| formula | space group | system | functional | remark | result | expt. |
|---|---|---|---|---|---|---|
| Ir-Pd compound Ir5Pd | #123 | - | MACE-MPA-0 (machine-learned potential) | - | polycrystalline shear modulus in the Voigt-Reuss-Hill approximation 172.2 GPa; Young's modulus E in the Hill approximation 442.7 GPa; elastic stiffness constant C11 631.4 GPa; elastic stiffness constant C12 200.4 GPa; elastic stiffness constant C13 241.2 GPa; elastic stiffness constant C33 483.7 GPa | - |
| RaSnCl6 (radium tin chloride) | #148 | - | DFT-PBEsol | - | electron effective mass 0.61 mₑ | - |
| Ag3P11 | Cm | at 3 GPa | DFT (LDA) | - | directional harmonic mean hole mass ⟨1/m_h*⟩⁻¹ 0.324 mₑ | - |
| AuAlSe2 | R-3m | - | DFT (LDA) | doubtful | directional harmonic mean hole mass ⟨1/m_h*⟩⁻¹ 0.474 mₑ | - |
| In2BaB2O7 | #63 | on the lattice of BaGa2B2O7 | DFT-r2SCAN | - | electron effective mass 0.44 mₑ | - |
| Sn3Pb3Se4Te2 | #12 | - | SOGGA | - | theoretical VBM–CBM gap 0.00 eV | - |
| Mg-Nb-Ir compound Mg3NbIr4 | #139 | - | DFT-r2SCAN | - | density of states N(E) averaged over approximately E_F ± 0.4 eV 0.246 states/eV per atom; ΔE vs. P4/mmm order 24.20 meV atom⁻¹ | - |
| Ru-Fe-Zn compound RuFeZn4 | #47 | - | PBEsol+DMFT | - | long-time d-shell moment in the paramagnet (maximum over sites) 1.801 μB; largest instantaneous d-shell magnetic moment 2.250 μB; quasiparticle mass enhancement 3.445 | - |
| Sc2Ni2Ge3 (scandium nickel germanide) | #63 | -1% biaxial strain in the (001) plane | DFT-r2SCAN | - | density of states N(E) averaged over approximately E_F ± 0.4 eV 0.433 states/eV per atom; energy difference ΔE with respect to the unstrained lattice 2.446 meV atom⁻¹; average in-plane stress (σ_xx + σ_yy)/2 (tensile > 0) -2.491 GPa | - |
| SeO2 | P42/mbc | -2.4% uniaxial strain along [100] | GW (G₀W₀@r²SCAN) | - | E_onset (α = 10 μm⁻¹) 5.781 eV; power reflection coefficient at 589 nm 10.92 %; n(589 nm) 1.987; optical extinction coefficient at a wavelength of 589 nm 0.000; n(193 nm) 2.889; optical extinction coefficient at a wavelength of 193 nm 0.825 | unstrained SeO2 (P42/mbc): refractive index = 1.76 (at 589 nm) |
| In3AuO6 (indium gold oxide) | #2 | at 2 GPa | DFT-PBEsol | - | volume 12.2 Å³ per atom | - |
| Co2Ag2Ir3 | Cm | +0.8% biaxial strain in the (001) plane | SevenNet-0 (machine-learned potential) | doubtful: it relaxed to a cell whose proportions differ from the given one's by over 8% | energy difference ΔE with respect to the unstrained lattice 0.498 meV atom⁻¹; average in-plane stress (σ_xx + σ_yy)/2 (tensile > 0) 0.647 GPa | - |
| cubic K2SnCl6 | Fm-3m | +2% biaxial strain in the (001) plane | DFT (LDA) | - | energy difference ΔE with respect to the unstrained lattice 1.725 meV atom⁻¹; average in-plane stress (σ_xx + σ_yy)/2 (tensile > 0) 0.508 GPa | - |
| Ta-V-Au compound TaV3Au8 | #71 | - | SevenNet-0 (machine-learned potential) | without LO-TO splitting | maximum zone-center phonon frequency (no LO-TO splitting) 177 cm-1 | - |
| BiSn2SbTe5 | #1 | - | DFT-PBEsol | - | ΔH_f -0.18 eV/atom | - |
| TbMnSb2 (terbium manganese antimonide) | #129 | -1.2% biaxial strain in the (001) plane | DFT-PBEsol | - | volume 22.0 Å³ per atom | - |
| Fe-Pt-Ni compound Fe4Pt3Ni | #47 | - | r²SCAN+rVV10 | - | density of states N(E) averaged over approximately E_F ± 0.2 eV 0.587 states/eV per atom; spin polarisation near the Fermi level -55.44 %; largest local magnetic moment (spin contribution) 3.233 μB | - |
| SnV2Te4 (tin vanadium telluride) | #12 | - | PET-OMat-S (machine-learned potential) | - | volume 26.3 Å³ per atom | - |
| V2Se3 (vanadium selenide) | #167 | - | r²SCAN-L | not the ground state; doubtful | density of states N(E) averaged over approximately E_F ± 0.2 eV 0.911 states/eV per atom | - |
| ordered Fr4Zr0.5Ti0.5Te4 | #38 | - | DFT-PBEsol | doubtful | directional harmonic mean hole mass ⟨1/m_h*⟩⁻¹ 1.375 mₑ | - |
| AuScO2 | R-3m | - | DFT-r2SCAN | - | ΔH_f -2.44 eV/atom | - |
| BaSr2Mg3O6 | C2 | +3% shear strain between [100] and [010] | rigid-ion Morse (force field) | - | energy difference ΔE with respect to the unstrained lattice 0.995 meV atom⁻¹; τ 0.658 GPa | - |
| In4SiO8 | #12 | - | WC | - | electron effective mass 0.21 mₑ | - |
| C18H16N4O2 | #2 | at 2 GPa | HSE06+D3(BJ) | - | theoretical lowest direct band-gap energy E_dir 2.390 eV | - |